{"compound": "cubic GaAs", "space_group": "F-43m", "system": "Sn substituting for Ga at the Ga core of an intrinsic (vacancy-type) Frank partial, b = 1/3⟨111⟩, line direction ⟨110⟩, stacking fault on (111), lowest-energy core structure found, one defect per 16.0 Å of dislocation line", "method": "r2SCAN", "nearest-neighbor distance of Sn at the dislocation core, charge state +1 [Å]": 2.57, "Loewdin partial charge of the tin atom at the dislocation core, for overall defect charge +1 [e]": 0.40, "distance of the lowest-energy site from the dislocation core centre, charge state +1 [Å]": 3.2, "excess Voronoi cell volume in the defect-free core at its preferred segregation site (charge state +1) [%]": -2.9}